Compound, Space group, System, Theory, Result
Pb₃Sn₂Se₅ (lead tin selenide), I4/mmm, -0.5% biaxial strain in the (001) plane, PBEsol, theoretical Eg 0.0 eV
Pr₂PdZnO₆ (praseodymium palladium zinc oxide), R3̄, -, r2SCAN, theoretical Eg 0.0 eV
Mg6 S1 Se1 Te4, P3m1, +3.38% shear strain between [0001] and [11-20], SCAN0, theoretical minimum direct band gap 3.622 eV
YAu₂GaAl intermetallic, P4/nmm, +0.8% biaxial strain in the (001) plane, PBEsol, V/N 19 Å³/atom